Calculated properties

ωB97M-V//ωB97X-D3(BJ) run on gaseous Ga(MeCp), name: (methylcyclopentadienyl)gallium finished: C 2p AO contribution to the ionized MO (vertical ionization) = 85 %, Ga 4p AO contribution to the ionized MO (vertical ionization) = 7 %, H 1s AO contribution to the ionized MO (vertical ionization) = 5 %, root-mean-square orbital radius r_rms of the electron removed by vertical ionization = 1.9 Å